Calculated properties

ordered In0.75Ga0.25Te, 2D sheet, biaxial strain ε∥ = -3% by PET-OMAD-S+D3(BJ) (machine-learned potential) => E_strain 13.38 meV per atom, mean normal membrane stress (tension positive) -2.021 N/m
AlB2-type titanium diboride [P6/mmm, No. 191], -3% (11-20) biaxial strain, out-of-plane dimension fixed by SevenNet-0 (machine-learned potential) => E_strain 29.61 meV per atom, average in-plane normal stress (+ tensile, − compressive) -19.50 GPa
zincochromite (zinc chromite), +2.4% biaxial strain parallel to (001) by r2SCANh (remark: not the ground state; doubtful: it includes the strain energy of another functional's geometry) => E_strain 8.483 meV per atom
SnGeSi4N8 [Pm], -3% uniaxial strain along [001] by SevenNet-0 (machine-learned potential) => E_strain 6.811 meV per atom, uniaxial stress (tension positive) -5.840 GPa
ordered Sc0.5In0.5N [P4/mmm, No. 123], uniaxial ε_[001] = +3%, ε⊥ = 0 by PBE+D3(BJ)-ATM => E_strain 9.059 meV per atom, uniaxial stress (tension positive) 7.563 GPa
PbHgPt10Si2 [Pmmm, No. 47], -1% biaxial strain parallel to (100) by PET-OMat-S (machine-learned potential) => E_strain 1.737 meV per atom, average in-plane normal stress (+ tensile, − compressive) -1.729 GPa
wurtzite gallium arsenide [P63mc, No. 186], under uniaxial strain of +3.6% in the [0001] direction by GFN1-xTB (tight binding) => E_strain 9.811 meV per atom, uniaxial stress (tension positive) 3.522 GPa
AlGa2N3 [P3m1, No. 156], +1% biaxial strain parallel to (0001) by PET-MAD-S 1.6 (machine-learned potential) => E_strain 3.192 meV per atom, average in-plane normal stress (+ tensile, − compressive) 4.551 GPa
ZnAgMn6N2 [P4/mmm, No. 123], under uniaxial strain of +1.6% in the [100] direction by MACE-MPA-0 (machine-learned potential) => E_strain 1.496 meV per atom, uniaxial stress (tension positive) 2.495 GPa
CsCl-type FeV, -1.5% (001) biaxial strain, out-of-plane dimension fixed by PET-OMat-S (machine-learned potential) => E_strain 7.399 meV per atom, average in-plane normal stress (+ tensile, − compressive) -6.857 GPa
Cu3Co3FeNb [P-4m2, No. 115], uniaxial ε_[001] = -3.6%, ε⊥ = 0 by DFT (PBEsol) (remark: doubtful) => E_strain 14.56 meV per atom
Al2CTe [R3m, No. 160], under uniaxial strain of -2% in the [1-100] direction by SevenNet-l3i5 (machine-learned potential) => E_strain 2.549 meV per atom, uniaxial stress (tension positive) -2.178 GPa